First-principles data

With r2SCAN meta-GGA, we obtain for the B-C pair (B_Si–C_Si) in 4H-silicon carbide (4H polytype, charge 0, C1 symmetry, atom: the defect's B, with 3 C as neighbours) (remark: further local modes may be missing) a single-atom (Einstein) wavenumber (stiffest axis, with all other atoms held) of 751 cm-1, a single-atom (Einstein) wavenumber (middle axis, with all other atoms held) of 740 cm-1 and a single-atom (Einstein) wavenumber (softest axis, with all other atoms held) of 542 cm-1.
Calculations on the vacancy-H pair (Va_O–Hᵢ) in theta-alumina (C2/m) (charge +1, at a 3-fold site of O, Cs symmetry, atom: the defect's H, with 3 Al as neighbours) with r2SCAN meta-GGA (remark: the H fills the vacancy) yield a single-atom (Einstein) wavenumber (stiffest axis, with all other atoms held) of 1522 cm-1, a single-atom (Einstein) wavenumber (middle axis, with all other atoms held) of 884 cm-1 and a single-atom (Einstein) wavenumber (softest axis, with all other atoms held) of 870 cm-1.
Calculations on C on O's site next to N on O's site in monoclinic ZrO2 (P21/c) (charge +3, at a 3-fold site of O, C1 symmetry, atom: the defect's C, with 1 N and 2 Zr as neighbours) with r2SCAN meta-GGA yield a single-atom (Einstein) wavenumber (stiffest axis, with all other atoms held) of 1549 cm-1, a single-atom (Einstein) wavenumber (middle axis, with all other atoms held) of 433 cm-1 and a single-atom (Einstein) wavenumber (softest axis, with all other atoms held) of 306 cm-1.
With r2SCAN meta-GGA, we obtain for N on B's site next to O on N's site in h-BN (P63/mmc) (at the measured lattice, charge -1, Cs symmetry, atom: the defect's O, with 2 B as neighbours) a single-atom (Einstein) wavenumber (stiffest axis, with all other atoms held) of 934 cm-1, a single-atom (Einstein) wavenumber (middle axis, with all other atoms held) of 677 cm-1 and a single-atom (Einstein) wavenumber (softest axis, with all other atoms held) of 365 cm-1.
Calculations on the Al-F pair (Al_Sc–F_O) in cubic scandium oxide (Ia3̄) (charge 0, C1 symmetry, atom: the defect's Al, with 5 O and 1 F as neighbours) with r2SCAN meta-GGA yield a single-atom (Einstein) wavenumber (stiffest axis, with all other atoms held) of 430 cm-1, a single-atom (Einstein) wavenumber (middle axis, with all other atoms held) of 389 cm-1 and a single-atom (Einstein) wavenumber (softest axis, with all other atoms held) of 350 cm-1.
With r2SCAN meta-GGA, we obtain for the Be-Si pair (Be_Al–Si_Al) in wurtzite aluminum nitride (P6₃mc) (charge +1, Cs symmetry, atom: the defect's Be, with 3 N as neighbours) a single-atom (Einstein) wavenumber (stiffest axis, with all other atoms held) of 669 cm-1, a single-atom (Einstein) wavenumber (middle axis, with all other atoms held) of 593 cm-1 and a single-atom (Einstein) wavenumber (softest axis, with all other atoms held) of 456 cm-1.
Calculations on the Si-Si pair (Si_Ge–Si_Ge) in α-quartz germanium dioxide (P3₁21) (charge 0, C1 symmetry, atom: one of the defect's two Si, with 4 O as neighbours) with r2SCAN meta-GGA yield a single-atom (Einstein) wavenumber (stiffest axis, with all other atoms held) of 684 cm-1, a single-atom (Einstein) wavenumber (middle axis, with all other atoms held) of 662 cm-1 and a single-atom (Einstein) wavenumber (softest axis, with all other atoms held) of 646 cm-1.
Calculations on O on Se's site next to P on Se's site in 2H-WSe2 (P63/mmc) (2H polytype, at the measured lattice, charge -1, C3v symmetry, atom: the defect's P, with 3 W and 1 O as neighbours) with r2SCAN meta-GGA yield a single-atom (Einstein) wavenumber (stiffest axis, with all other atoms held) of 398 cm-1, a single-atom (Einstein) wavenumber (middle axis, with all other atoms held) of 313 cm-1 and a single-atom (Einstein) wavenumber (softest axis, with all other atoms held) of 309 cm-1.